DFT results

When α-nitrogen (space group Pa-3) (under 1.5 GPa pressure) is calculated with vdW-DF3-opt1 (remark: doubtful: the result may have an error that comes from the set-up or the analysis), the minimum optical phonon frequency ω_min at the Γ point (imaginary modes negative) is 13.65 1/cm.